In2GaAs3 in C2/m, (001) biaxial strain, ε = +1% / HSE06 hybrid DFT / computed bandgap: 0.00 eV
InBiSb2S3Te3 in Pm / PBE0 / computed bandgap: 1.05 eV
WGa12 in Im-3 / r2SCAN meta-GGA (remark: doubtful) / computed bandgap: 0.00 eV
CTe2 (carbon ditelluride) in P4_2/mnm / HSE06+D3 / computed bandgap: 1.66 eV
CaLa2PbO6 in R-3, on the lattice of CaLa2GeO6 / DD-r²SCANH / computed bandgap: 6.16 eV
Sr2FeNbO6 (strontium iron niobate) in C2/m, +2.4% strain along [010], no Poisson relaxation / HSE06 hybrid DFT (remark: not the ground state) / computed bandgap: 2.75 eV; vs experiment: unstrained Sr2FeNbO6 (cubic double perovskite, Fm-3m): band gap 2.06 eV
PtTi in R-3m / HISS / computed bandgap: 0.00 eV
TiMoMn4 in F-43m / HSE06 hybrid DFT / computed bandgap: 0.00 eV